formula, space group, method, volume [Å³ per atom]
monoclinic Ni3Fe2, "C2/m, no. 12", EAM (force field), 11
rhombohedral ordered Ga0.2Al0.8Sb, "R3m, no. 160", MACE-MPA-0+D3(BJ) (machine-learned potential), 29